[PBEsol] RhCo [P2/m], (001)-oriented surface, t_film = 6.3 Å: mean nearest-neighbor separation = 2.495 Å, vertical distance between the film's topmost and bottommost nuclei = 4.235 Å, minimum distance between any two atoms = 2.463 Å
[HSE06+D3] MgPSe3 [R-3], two-dimensional (2D) nanosheet, 2 layers thick: mean nearest-neighbor separation = 2.295 Å, thickness excluding van der Waals radii = 10.34 Å, average interlayer spacing = 6.919 Å
[r²SCAN] Pd6Au2Ag [C2/m], (100) surface, 8.4 Å film: mean nearest-neighbor separation = 2.741 Å, vertical distance between the film's topmost and bottommost nuclei = 7.037 Å, minimum distance between any two atoms = 2.703 Å
[r²SCAN] ordered Hf0.5Zr0.5N [Pmmn], (010)-oriented surface, t_film = 6.8 Å: mean nearest-neighbor separation = 2.197 Å, vertical distance between the film's topmost and bottommost nuclei = 4.789 Å, minimum distance between any two atoms = 2.130 Å